Task: estimate the DFT (LDA) result for WTi2Si2C5 (space group R3m, rhombohedral).
Answer: DOS within ~0.4 eV of EF 0.289 states/eV per atom